formula	system	theory	remark	interstitial site energy in the bulk-like region of Si, referenced to the main interfacial site [eV]	E(Si site, 1st atomic layer of MoSi2) − E(main interface site) [eV]	energy change on moving from the main interface site to an interstitial site in the interface [eV]	relative energy of an interstitial in the bulk of MoSi2 (main interface site as zero) [eV]	substitutional impurity energy on the silicon site in the bulk region of MoSi2, referenced to the principal interface site [eV]
Cl as an interstitial at the interface of MoSi2(110) on Si(111)	1.95×10¹⁴ per cm²	r²SCAN	another sort of site lies lower; a nearly equal site gives another shift; the contact is strongly strained; a lone dopant may differ; an idealized interface; this method failed its lab check	2.41	-0.75	0.00	9.07	4.17